We ran r²SCAN on a Ge atom occupying a Sn lattice site (6-fold site) in Sn2CaO4 [Imma] (1 in every 8 substituted) and found that its a-axis length is 6.145 Å, its cell parameter along the b axis is 7.532 Å, its unit-cell parameter c is 9.055 Å, its mean dopant–neighbour distance over the 6 closest atoms is 1.939 Å and its ΔV_atom/V_atom is -2.672 %.

We ran OFR2 on a neutral C vacancy (next to 3 Nb and 3 W) in AlWNb2C2 [P63mc] (vs. pure elements, 48 atoms/cell) (remark: doubtful: it includes the strain energy of another functional's geometry) and found that its defect formation energy is 0.60 eV.